Calculated properties

crystal & space group & case & functional & remark & formation energy [eV] \\
\hline
MgTi4N5 & Immm & neutral N interstitial, 50-atom cell, from the pure elements & BEEF-vdW & doubtful: it includes the strain energy of another functional's geometry & 4.42 \\